Calculated properties

Within transition-state theory on HSE06-D3(BJ)//r2SCAN+rVV10, the reaction Mo(cht)(CO)3 → Mo(cht)(CO)2* + CO (Mo(cht)(CO)3 = tricarbonyl(cycloheptatriene)molybdenum) at a full inhibitor layer of acetylacetone (enol) (bound by Hacac + OH* → C5H7O2* + H2O; 3.6 per nm²) on OH-terminated amorphous Al2O3 (7.2 OH nm⁻²) (1.11 nm² cell, gas at 10 Pa) (remark: not checked against measurements; a surface atom is drawn up, over an unknown barrier; an unconfirmed saddle; one patch of a glass that a learned potential made; the slab has a lower form; with estimated vibrations) is found to have a log10 of the net rate per site in s⁻¹, ignoring competing reactions (150 °C) of -28.3, a log10 of the net rate per site in s⁻¹, ignoring competing reactions (250 °C) of -23.3 and a log10 of the net rate per site in s⁻¹, ignoring competing reactions (350 °C) of -19.9.
Within transition-state theory on r2SCAN+rVV10, the reaction HfCl4 → HfCl3* + Cl* at a full inhibitor layer of bis(dimethylamino)dimethylsilane (bound by SiMe2(NMe2)2 → SiC6H17N2* + ½ H2; 1.9 per nm²), less one molecule per cell, on bare (0001) face of ruthenium (1.57 nm² cell, gas at 10 Pa) (remark: not checked against measurements; the product can fall back, so it assumes a further step that takes 1 s; with estimated vibrations) is found to have a log10 of the net rate per site in s⁻¹, ignoring competing reactions (150 °C) of -2.9, a log10 of the net rate per site in s⁻¹, ignoring competing reactions (250 °C) of -2.2 and a log10 of the net rate per site in s⁻¹, ignoring competing reactions (350 °C) of -1.8.